Calculated properties

Au3Ag2Sn2 (C2/m), Mg substituting for Ag, 1 in 8 / PBEsol / electronic DOS in a window of about ±0.4 eV centered on the Fermi energy: 0.307 states/eV per atom
Y2H2ClI3 (P3m1, #156), neutral vacant Y site (site 1 of 2), 32-atom cell, chemical potentials of the pure elements / r2SCAN+D3(BJ)-ATM / formation enthalpy: 9.5 eV
RbMgRhCl6 (P312) / HSE06 / calculated maximum bandgap in the neighbourhood of the Fermi energy: 3.650 eV / calculated highest occupied to lowest unoccupied eigenvalue gap: 3.650 eV
AlIn3SbTe3 (Immm, #71) / r²SCAN / volume per atom: 28 Å³/atom
MnS2O6F2 (P-3) / rVV10 / enthalpy of formation: -1.6 eV atom⁻¹
SrMg4Ag2(001) (P4_2/mnm, #136), 6.8 Å thick film / PBEsol (remark: doubtful) / electronic DOS in a window of about ±0.2 eV centered on the Fermi energy: 0.525 states/eV per atom
PdAu2(11-20) (R-3m, #166), 7.1 Å thick film / r²SCAN / WF: 5.1 eV
Ti3Ag3S8 (R-3m, #166), neutral Xe interstitial, 28-atom host supercell / PBEsol / electronic DOS in a window of about ±0.4 eV centered on the Fermi energy: 0.367 states/eV per atom